When an O atom (bonded to 3 Ga; 1.59 Å from the defect) at interstitial H (charge +1; as a hydroxyl; nearest metals Ga at 2.3 Å, Ga at 2.5 Å, Ga at 2.6 Å, Ga at 3.0 Å and Ga at 3.2 Å) in a-In-Ga-O (cation ratio In:Ga = 1:5) is calculated with r2SCAN (remark: such values missed their lab check; a learned potential made the glass), the ¹⁷O quadrupole coupling C_Q (eQV_zz/h) is 2.87 MHz and the quadrupolar asymmetry is 0.22. We ran HSE06 on r2SCAN geometries on an O atom (neighbours Ga at 1.82 Å (which has 4 O), Zn at 1.91 Å (5 O), Zn at 1.91 Å (4 O); 3.08 Å from the defect) at an O vacancy holding two H (charge 0; as two H on metals; the missing O was bonded to 1 Ga and 3 Zn; nearest metals Zn at 2.0 Å, Ga at 2.2 Å, Zn at 2.3 Å, Zn at 2.3 Å and Ga at 3.3 Å) in amorphous Ga-Zn oxide (Ga:Zn = 1:2) (remark: such values missed their lab check; a learned potential made the glass) and found that its ¹⁷O quadrupole coupling C_Q (eQV_zz/h) is 4.50 MHz and its quadrupolar asymmetry is 0.72. We ran r2SCAN with semicore states on an O atom (bonded to 3 In at 2.02 to 2.18 Å) in a-InGaZnO (In:Ga:Zn = 3:1:1) (undefected host, quenched structure no. 5) (remark: such values missed their lab check; a learned potential made the glass) and found that its ¹⁷O quadrupole coupling C_Q (eQV_zz/h) is 2.98 MHz. We ran LAK on r2SCAN geometries on an O atom (bonded to 1 In, 1 Ga and 1 Zn; 3.60 Å from the defect) at an O vacancy (charge 0; the missing O was bonded to 1 In, 1 Ga and 1 Zn; nearest metals Ga at 1.7 Å, In at 1.8 Å, Zn at 1.9 Å, Ga at 3.7 Å and In at 4.0 Å) in amorphous In-Ga-Zn oxide (In:Ga:Zn = 1:2:1) (remark: such values missed their lab check; a learned potential made the glass) and found that its ¹⁷O quadrupole coupling C_Q (eQV_zz/h) is 5.05 MHz. When an O atom (bonded to 1 In and 2 Ga; 3.44 Å from the defect) at interstitial H (charge +1; as a hydroxyl; nearest metals In at 2.6 Å, In at 2.8 Å, In at 2.8 Å, Ga at 3.3 Å and In at 3.6 Å) in a-In-Ga-O (cation ratio In:Ga = 2:1) is calculated with r2SCAN (remark: such values missed their lab check; a learned potential made the glass), the ¹⁷O quadrupole coupling C_Q (eQV_zz/h) is 5.67 MHz and the quadrupolar asymmetry is 0.69. We ran r2SCAN with semicore states on an O atom (bonded to 4 Zn at 1.97 to 2.14 Å) in a-Ga-Zn-O (cation ratio Ga:Zn = 1:5) (undefected host, quenched structure no. 5) (remark: such values missed their lab check; a learned potential made the glass) and found that its ¹⁷O quadrupole coupling C_Q (eQV_zz/h) is -1.73 MHz. When an O atom (bonded to 1 In and 2 Zn; 3.82 Å from the defect) at an O vacancy holding two H (charge +2; as one H on metal and a hydroxyl; the missing O was bonded to 3 In and 1 Zn; nearest metals Zn at 1.8 Å, In at 2.2 Å, In at 2.3 Å, In at 2.8 Å and In at 3.0 Å) in amorphous In-Zn oxide (In:Zn = 1:1) is calculated with LAK on r2SCAN geometries (remark: such values missed their lab check; a learned potential made the glass), the ¹⁷O quadrupole coupling C_Q (eQV_zz/h) is 3.05 MHz. When an O atom (neighbours In at 1.99 Å (which has 4 O), In at 2.08 Å (6 O), In at 2.11 Å (4 O); 3.26 Å from the defect) at an O vacancy with one H 3.2 Å away (charge -1; as H on metal; the missing O was bonded to 4 In; the metals nearest to the vacant site are In at 1.8 Å, In at 1.8 Å, In at 2.4 Å, In at 3.8 Å and In at 3.8 Å) in a-In-Ga-O (cation ratio In:Ga = 3:1) is calculated with r2SCAN (remark: such values missed their lab check; a learned potential made the glass; metals trap two of the electrons, and in HSE06 such forms are almost never as stable as charge +1), the ¹⁷O quadrupole coupling C_Q (eQV_zz/h) is 4.71 MHz and the quadrupolar asymmetry is 0.38. When an O atom (bonded to 1 Ga and 2 Zn; 3.54 Å from the defect) at an O vacancy holding one H (charge -1; as H on metal; the missing O was bonded to 2 Ga and 1 Zn; nearest metals Ga at 1.7 Å, Ga at 2.0 Å, Zn at 2.2 Å, Ga at 3.6 Å and Ga at 3.6 Å) in amorphous Ga-Zn oxide (Ga:Zn = 1:1) is calculated with r2SCAN (remark: such values missed their lab check; a learned potential made the glass; metals trap two of the electrons), the ¹⁷O quadrupole coupling C_Q (eQV_zz/h) is 4.72 MHz and the quadrupolar asymmetry is 0.43. We ran LAK on r2SCAN geometries on an O atom (bonded to 2 In and 1 Zn; 3.49 Å from the defect) at an O vacancy holding one H (charge -1; as H on metal; the missing O was bonded to 2 In and 1 Ga; nearest metals Ga at 1.6 Å, In at 1.6 Å, In at 2.8 Å, Ga at 3.2 Å and Zn at 3.5 Å) in amorphous In-Ga-Zn oxide (In:Ga:Zn = 2:1:2) (remark: such values missed their lab check; a learned potential made the glass; it may ionize in a larger cell; metals trap two of the electrons, and in HSE06 such forms are almost never as stable as charge +1) and found that its ¹⁷O quadrupole coupling C_Q (eQV_zz/h) is -2.01 MHz. When an O atom (bonded to 1 In and 2 Ga at 1.88 to 2.09 Å) in a-In-Ga-O (cation ratio In:Ga = 1:1) (undefected host, quenched structure no. 5) is calculated with r2SCAN with semicore states (remark: such values missed their lab check; a learned potential made the glass), the ¹⁷O quadrupole coupling C_Q (eQV_zz/h) is 4.60 MHz. We ran r2SCAN on an O atom (bonded to 1 Ga and 2 Zn; 3.02 Å from the defect) at an O vacancy (charge 0; the missing O was bonded to 2 Ga and 1 Zn; nearest metals Ga at 1.4 Å, Zn at 1.7 Å, Ga at 1.8 Å, Zn at 3.3 Å and Ga at 3.5 Å) in a-Ga-Zn-O (cation ratio Ga:Zn = 2:1) (remark: such values missed their lab check; a learned potential made the glass) and found that its ¹⁷O quadrupole coupling C_Q (eQV_zz/h) is 5.12 MHz and its quadrupolar asymmetry is 0.33. When an O atom (bonded to 4 In at 2.13 to 2.32 Å) in a-In-Zn-O (cation ratio In:Zn = 5:1) (undefected host, quenched structure no. 5) is calculated with r2SCAN with semicore states (remark: such values missed their lab check; a learned potential made the glass), the ¹⁷O quadrupole coupling C_Q (eQV_zz/h) is -3.36 MHz. When an O atom (bonded to 3 Ga and 1 Zn at 1.94 to 2.04 Å) in amorphous Ga-Zn oxide (Ga:Zn = 5:1) (defect-free, quenched sample 8) is calculated with r2SCAN with semicore states (remark: such values missed their lab check; a learned potential made the glass), the ¹⁷O quadrupole coupling C_Q (eQV_zz/h) is 1.64 MHz. We ran HSE06 on r2SCAN geometries on an O atom (bonded to 1 In and 2 Ga; 2.76 Å from the defect) at an O vacancy holding two H (charge +2; as one H on metal and a hydroxyl; the missing O was bonded to 2 Ga and 1 Zn; nearest metals Ga at 1.8 Å, Zn at 1.9 Å, Ga at 2.8 Å, Ga at 3.2 Å and In at 3.5 Å) in a-InGaZnO (In:Ga:Zn = 10:1:1) (remark: such values missed their lab check; a learned potential made the glass) and found that its ¹⁷O quadrupole coupling C_Q (eQV_zz/h) is 6.66 MHz. We ran HSE06 on r2SCAN geometries on an O atom (bonded to 2 In and 2 Zn; 4.00 Å from the defect) at an O vacancy with one H 2.6 Å away (charge -1; as H on metal; the missing O was bonded to 3 In and 1 Zn; the metals nearest to the vacant site are In at 1.8 Å, Zn at 2.3 Å, In at 2.3 Å, In at 2.6 Å and Zn at 2.8 Å) in amorphous In-Ga-Zn oxide (In:Ga:Zn = 2:1:3) (remark: such values missed their lab check; a learned potential made the glass; it may ionize in a larger cell; metals trap two of the electrons, and in HSE06 such forms are almost never as stable as charge +1) and found that its ¹⁷O quadrupole coupling C_Q (eQV_zz/h) is 3.66 MHz.